DFT results

We ran HSE06 on the (110) β-Sr2GeN2 surface (t_film = 4.8 Å) and found that its computed direct band gap is 1.735 eV.

We ran PET-OMat-S (machine-learned potential) on MgHfZrZn (P4mm) and found that its stiffness matrix element C44 is 61.92 GPa, its VRH Poisson's ratio is 0.268, its longitudinal sound speed in the polycrystalline material is 4.063 km/s, its v_t (polycrystal) is 2.288 km/s and its Θ_D (elastic) is 276.8 K.

When a chlorine dopant on a sulfur site (ClS) (site 1 of 3) in La3CrAlS7 (P63, hexagonal) (1 in every 14 substituted) is calculated with HSE06, the computed largest gap near E_F is 0.376 eV, the total magnetic moment per cell is 9 Bohr magnetons and the maximum local spin moment is 3.924 Bohr magnetons.

We ran LDA on a tellurium dopant on an arsenic site (TeAs) (site 4 of 8) in In5Ga3As8 (Pm, monoclinic) (1 in every 16 substituted) and found that its computed E_gap (HOMO-LUMO) is 0.000 eV.

When a thin film exposing the (010) face of PtNi2 (approximately 11 Å thick, with Fe on the outermost Ni sites) is calculated with HISS, the density of states N(E) averaged over approximately E_F ± 0.2 eV is 0.334 states/eV per atom, the spin polarization around the Fermi energy is -24.34 % and the maximum local spin moment is 3.635 Bohr magnetons.

We ran WC on the (010) BaPt2AsSb surface (P21/m, monoclinic) (t_film = 9.3 Å) and found that its E_vac − E_F is 3.76 eV.

We ran TM on the (100) surface of Co3Pd (I4/mmm) (3.6 Å film) and found that its net magnetic moment μ is 1.53 μ_B/atom.

We ran SOGGA on a thin film exposing the (100) face of Rb2MgHF3 (~10 Å slab cut parallel to {100} of the tetragonal parent structure, with Cs occupying the outermost Rb sites) and found that its electron affinity χ is 0.79 eV.

When a neutral silver vacancy (VAg) (site 2 of 3) in Mg4Ag3In (P4/mmm, tetragonal) (supercell size: 64 atoms) is calculated with r2SCAN, the average outward relaxation of the first-neighbor shell around the defect is -0.015 Å and the maximum atomic displacement in the host lattice is 0.054 Å.

When a neutral aluminum-on-indium antisite defect (AlIn) (site 1 of 3) in In3Ga4AlAs8 (Amm2, orthorhombic) (supercell size: 32 atoms) is calculated with GW (G₀W₀@HSE06), the computed largest gap near E_F is 1.251 eV and the computed E_gap (HOMO-LUMO) is 1.251 eV.

When a neutral arsenic vacancy (VAs) (next to 1 Ga and 3 In) in InGaAs2 (I-42m, tetragonal) (32-atom cell, μ_i = μ_i(pure element)) is calculated with r²SCAN-L (remark: doubtful: it includes the strain energy of another functional's geometry), the ΔE_f is 2.40 eV.

When the (100) Li4OBr2 surface (I4/mmm, tetragonal) (t_film = 3.9 Å) is calculated with HSE06, the electron affinity χ is 1.57 eV.

When the (010) In4GaP4Sb surface (Imm2, orthorhombic) (t_film = 4.2 Å) is calculated with PBEsol, the electron affinity χ is 4.07 eV.

We ran HISS on the (110) MnNi2Zn surface (Fm-3m, cubic) (t_film = 6.0 Å) and found that its E_vac − E_F is 4.26 eV.

When a sodium dopant on a strontium site (NaSr) (4-fold site) in strontium hafnate (Cmcm, orthorhombic) (doped with 25% sodium) is calculated with HSE06, the computed E_gap (HOMO-LUMO) is 0.000 eV, the total magnetic moment per cell is 1 Bohr magnetons and the maximum local spin moment is 0.284 Bohr magnetons.

When the (010) BaScAuS3 surface (P21/m, monoclinic) (t_film = 5.9 Å) is calculated with HISS, the electron affinity χ is 2.89 eV.

We ran PET-OMAD-S (machine-learned potential) on the (11-20) Mg6Pd2Zn surface (P-3m1, trigonal) (t_film = 9.2 Å) and found that its surface energy is 0.85 J m-2.

When the (110) La2AuP2O surface (C2/m, monoclinic) (t_film = 4.0 Å) is calculated with HSEsol+SOC, the computed direct band gap is 1.949 eV.

We ran r2SCAN on a neutral palladium-on-platinum antisite defect (PdPt) in La4PtPd3 (Pmm2, orthorhombic) (supercell size: 32 atoms) and found that its average outward relaxation of the first-neighbor shell around the defect is 0.019 Å and its maximum atomic displacement in the host lattice is 0.039 Å.

We ran N12 on a titanium dopant on a vanadium site (Ti_V) in Rb2VMnF6 (Fm-3m, cubic) (1 in every 4 substituted) and found that its substitutional energy is -0.81 eV.

When a neutral oxygen vacancy (VO) (next to 1 Cd, 2 Mg and 3 Zn) in MgCdZn2O4 (P2/m, monoclinic) (32-atom cell, μ_i = μ_i(pure element)) is calculated with LDA (remark: doubtful: it includes the strain energy of another functional's geometry), the ΔE_f is 4.29 eV.

When the neutral iodine self-interstitial (I_i) in iodine (P2/c, monoclinic) (32-atom cell, μ_i = μ_i(pure element)) is calculated with HSE06+D3(BJ) (remark: doubtful: it includes the strain energy of another functional's geometry), the ΔE_f is 1.56 eV.

When a lead dopant on a copper site (PbCu) in K2CuNiF6 (I4/mmm, tetragonal) (1 in every 4 substituted) is calculated with r2SCAN (remark: doubtful), the total magnetic moment per cell is 9 Bohr magnetons and the maximum local spin moment is 1.740 Bohr magnetons.

We ran r2SCAN on TiSiNbGe3 (C2, monoclinic) and found that its density of states N(E) averaged over approximately E_F ± 0.2 eV is 0.310 states/eV per atom.

When a two-dimensional crystal of SnGeSe4 (P21/m, monoclinic) (1-layer slab) is calculated with r²SCAN+D3(BJ), the heat of formation is -0.22 eV atom⁻¹.

We ran mBEEF on InGa5AlSb7 (P1, triclinic) (middle dopant–dopant configuration) (remark: doubtful: it includes the strain energy of another functional's geometry) and found that its E(pair) − E(isolated defects) is -0.051 eV.

We ran r2SCAN on a thin film exposing the (100) face of NbNi8 (thickness ≈ 11 Å, indexed as {110} in the underlying cubic cell) and found that its density of states N(E) averaged over approximately E_F ± 0.2 eV is 0.872 states/eV per atom, its spin polarization around the Fermi energy is -68.15 % and its maximum local spin moment is 0.957 Bohr magnetons.

When Zr3Ti3CoSe2 (P-62m, hexagonal) is calculated with r2SCAN, the cell parameter a is 7.155 Å and the lattice parameter c is 3.508 Å.

We ran r²SCAN+SOC on the (110) surface of WIr (P4/mmm) (5.8 Å film) and found that its surface energy is 3.71 J m-2.

We ran r2SCAN on a gallium dopant on an indium site (GaIn) (site 1 of 4) in a sheet of In4Se3S (doped with 6.25% gallium) and found that its valence band maximum below the vacuum level is 6.29 eV.

When the (11-20) Ta2NbVN4 surface (P-6m2, hexagonal) (t_film = 7.2 Å) is calculated with LDA, the net magnetic moment μ is 0.10 μ_B/atom.

We ran SevenNet-l3i5 (machine-learned potential) on a neutral oxygen vacancy (VO) (site 2 of 4) in Ba4Sc3O10 (I4/mmm, tetragonal) (34-atom cell, μ_i = μ_i(pure element)) and found that its ΔE_f is -0.13 eV.